Computed values

Pt<sub>3</sub>Rh<sub>3</sub>Ru<sub>2</sub> [Immm]
functional: r²SCAN
density of states at the Fermi level: 0.99 per eV per atom

PdMg<sub>12</sub>Ca<sub>16</sub> [Cm]
functional: r²SCAN
density of states at the Fermi level: 0.74 per eV per atom

Sn<sub>2</sub>In<sub>2</sub>Sr<sub>3</sub> [Immm]
functional: r²SCAN
density of states at the Fermi level: 0.27 per eV per atom

Pd<sub>3</sub>HfMg<sub>2</sub> [Cmmm]
functional: r²SCAN
density of states at the Fermi level: 0.44 per eV per atom

Sn<sub>3</sub>Co<sub>2</sub> [P6<sub>3</sub>/mmc]
functional: r²SCAN
density of states at the Fermi level: 0.34 per eV per atom

U3Si2C2 [I4/mmm]
functional: r²SCAN
density of states at the Fermi level: 0.55 per eV per atom

Pd<sub>5</sub>YAs [P4/mmm]
functional: r²SCAN
density of states at the Fermi level: 0.30 per eV per atom

Ga<sub>2</sub>Pd<sub>4</sub>FeMg [P4/mmm]
functional: r²SCAN
density of states at the Fermi level: 0.47 per eV per atom

Au<sub>3</sub>Nb<sub>4</sub>Zr<sub>2</sub>C<sub>3</sub> [C2/c]
functional: r²SCAN
density of states at the Fermi level: 0.57 per eV per atom

Ba5Ca2Nb3O15 [I4/m]
functional: r²SCAN
density of states at the Fermi level: 0.30 per eV per atom

BiSc<sub>7</sub>P<sub>5</sub> [Cmcm]
functional: r²SCAN
density of states at the Fermi level: 0.30 per eV per atom

InPd<sub>4</sub>La<sub>2</sub>Ge<sub>3</sub> [P-4m2]
functional: r²SCAN
density of states at the Fermi level: 0.55 per eV per atom

ZnMgCa<sub>3</sub> [Cmcm]
functional: r²SCAN
density of states at the Fermi level: 0.80 per eV per atom

CrGa2Sb2 [Ibam]
functional: r²SCAN
density of states at the Fermi level: 0.096 per eV per atom

Ti<sub>4</sub>Hf<sub>2</sub>N<sub>3</sub>S<sub>3</sub> [C2/c]
functional: r²SCAN
density of states at the Fermi level: 0.42 per eV per atom

Ga<sub>2</sub>PdBa<sub>8</sub> [C2/m]
functional: r2SCAN+rVV10
density of states at the Fermi level: 0.63 per eV per atom

Pt<sub>5</sub>PdMg<sub>2</sub> [Pbam]
functional: r²SCAN
density of states at the Fermi level: 1.03 per eV per atom

La<sub>3</sub>NTeSe [P2<sub>1</sub>/m]
functional: r2SCAN+rVV10
density of states at the Fermi level: 0.33 per eV per atom

La4Rh7P6 [Im-3m]
functional: r²SCAN
density of states at the Fermi level: 0.50 per eV per atom

Cu3NiO6 [Cmmm]
functional: r2SCAN+U
density of states at the Fermi level: 0.18 per eV per atom

Mg<sub>6</sub>ScY<sub>2</sub> [P6/mmm]
functional: r²SCAN
density of states at the Fermi level: 0.83 per eV per atom

Pt<sub>4</sub>PdMo [C2/m]
functional: r²SCAN
density of states at the Fermi level: 1.04 per eV per atom

Ca2MnPt3Ga4 [P-4m2]
functional: r²SCAN
density of states at the Fermi level: 0.47 per eV per atom

LaGeSi [Imma]
functional: r²SCAN
density of states at the Fermi level: 0.47 per eV per atom